InAlP2 in P3m1 (under biaxial strain of +2% in the (11-20) plane) was studied in GFN1-xTB (tight binding), where its energy relative to the unstrained cell equals 7.440 meV/atom and its mean in-plane stress, positive in tension equals 2.487 GPa.

Within PET-OMat-S+D3(BJ) (machine-learned potential), Ga5AlN6 in P31m (under biaxial strain of +1.5% in the (0001) plane) is found to have an energy relative to the unstrained cell of 6.504 meV/atom and a mean in-plane stress, positive in tension of 5.998 GPa.

Within PET-MAD-S 1.6 (machine-learned potential), ReMoO6 in P6/mmm (+2% biaxial strain in the (10-10) plane) is found to have an energy relative to the unstrained cell of 15.24 meV/atom and a mean in-plane stress, positive in tension of 8.096 GPa.

Within LDA, Ge2Ga2Te5 in R3m (under biaxial strain of -0.75% in the (0001) plane) is found to have an energy relative to the unstrained cell of 0.939 meV/atom and a mean in-plane stress, positive in tension of -0.753 GPa.

A sheet of GaSe (biaxial in-plane strain ε = +1.5%) was studied in PET-OMat-S (machine-learned potential), where its energy relative to the unstrained cell equals 3.675 meV/atom and its mean in-plane stress, positive in tension equals 1.192 N/m.

Within SevenNet-l3i5 (machine-learned potential), KFeCr2O8 in C2/m (+2% biaxial strain in the (001) plane) is found to have an energy relative to the unstrained cell of 3.034 meV/atom and a mean in-plane stress, positive in tension of 1.494 GPa.

Within PW91, In2Ga3As5 in R3m (under biaxial strain of +3% in the (0001) plane) is found to have an energy relative to the unstrained cell of 16.44 meV/atom and a mean in-plane stress, positive in tension of 3.160 GPa.

Within optB88-vdW, YScAl2N4 in P2/m (-1.5% biaxial strain in the (001) plane, other dimensions held) is found to have an energy relative to the unstrained cell of 8.272 meV/atom and a mean in-plane stress, positive in tension of -8.473 GPa.

La3FeAl2O9 in Cmmm (under biaxial strain of +3% in the (001) plane) was studied in MACE-MPA-0 (machine-learned potential), where its energy relative to the unstrained cell equals 19.57 meV/atom and its mean in-plane stress, positive in tension equals 8.683 GPa.

Within SCAN, cubic perovskite SrNbO3 in Pm-3m (under biaxial strain of -2.4% in the (001) plane) (remark: doubtful: it includes the strain energy of another functional's geometry) is found to have an energy relative to the unstrained cell of 8.135 meV/atom.

Within GFN1-xTB (tight binding), Sn7C in P-43m (under biaxial strain of -3% in the (001) plane) is found to have an energy relative to the unstrained cell of -2.339 meV/atom and a mean in-plane stress, positive in tension of 0.347 GPa.

In2Si2O7 in C2/m (-1.5% biaxial strain in the (100) plane) was studied in PET-OMat-S (machine-learned potential), where its energy relative to the unstrained cell equals 3.858 meV/atom and its mean in-plane stress, positive in tension equals -3.382 GPa.

Within GFN1-xTB (tight binding), SiC7 in P-43m (+0.8% biaxial strain in the (001) plane) is found to have an energy relative to the unstrained cell of 2.038 meV/atom and a mean in-plane stress, positive in tension of 5.807 GPa.

Within PET-OMat-S (machine-learned potential), PbSi7C8 in R3m (under biaxial strain of -1% in the (0001) plane) is found to have an energy relative to the unstrained cell of 3.466 meV/atom and a mean in-plane stress, positive in tension of -4.944 GPa.

In2GaAlO6 in P-6m2 ([0001] axis strained uniaxially by +3%) was studied in PBE, where its energy relative to the unstrained cell equals 6.181 meV/atom and its uniaxial stress, positive in tension equals 6.060 GPa.

Within PBE+D3(BJ), ZrSnS3Se in P3m1 ([1-100] axis strained uniaxially by -1.5%) is found to have an energy relative to the unstrained cell of 1.935 meV/atom and a uniaxial stress, positive in tension of -1.785 GPa.

Fe4PtNi3 in Cmmm ([010] axis strained uniaxially by +2%) was studied in MACE-MPA-0 (machine-learned potential), where its energy relative to the unstrained cell equals 2.697 meV/atom and its uniaxial stress, positive in tension equals 3.615 GPa.

SnGe3 in R3m ([11-20] axis strained uniaxially by -1%) was studied in GFN1-xTB (tight binding), where its energy relative to the unstrained cell equals 0.616 meV/atom and its uniaxial stress, positive in tension equals -0.699 GPa.

BaSrTi2O6 in I4mm (under biaxial strain of +2% in the (100) plane) was studied in rigid-ion Morse (force field) (remark: doubtful), where its energy relative to the unstrained cell equals 10.38 meV/atom and its mean in-plane stress, positive in tension equals 6.476 GPa.

Within PET-MAD-S 1.6 (machine-learned potential), Ge3Si3N8 in C2 (+1% uniaxial strain along [100]) is found to have an energy relative to the unstrained cell of 1.158 meV/atom and a uniaxial stress, positive in tension of 3.594 GPa.

Within SevenNet-0 (machine-learned potential), HfZr3O8 in Amm2 (under biaxial strain of -1% in the (001) plane) is found to have an energy relative to the unstrained cell of 3.734 meV/atom and a mean in-plane stress, positive in tension of -5.153 GPa.

GeSnS3Se in P3m1 (under biaxial strain of -4.5% in the (0001) plane) was studied in r2SCAN+rVV10, where its energy relative to the unstrained cell equals 52.97 meV/atom and its mean in-plane stress, positive in tension equals -9.143 GPa.

Within PBEsol, HfTiO4 in C2/m (under biaxial strain of -2.4% in the (001) plane) (remark: doubtful) is found to have an energy relative to the unstrained cell of 12.96 meV/atom.

2H-Ge (uniaxial ε_[11-20] = -2.25%, ε⊥ = 0) was studied in PBEsol, where its energy relative to the unstrained cell equals 5.414 meV/atom and its uniaxial stress, positive in tension equals -3.259 GPa.